Computed values

Ti5Sb (Cmmm), (010) surface, 6.5 Å film by r²SCAN+SOC → density of states within about 0.2 eV of the Fermi energy 2.144 states/eV per atom